{"formula": "the gas-phase protolysis Cu(dmap)2 + CH3CH(CH3)OH → Cu(CH3CH(CH3)O)(dmap) + Hdmap", "case": "Hdmap: 1-dimethylamino-2-propanol, dmap: 1-dimethylamino-2-propoxide", "xc": "ωB97X-D3(BJ)", "interatomic distance R(Cu-O) of the newly created bond in the first product [angstrom]": 1.80, "Mayer bond order between the newly bonded Cu and O atoms in the first product": 0.90, "Hirshfeld atomic charge of copper in product 1 [e]": 0.60, "interatomic distance R(H-O) of the newly created bond in the second product [angstrom]": 0.97, "Mayer bond index for the H-O bond formed in the second product": 0.96}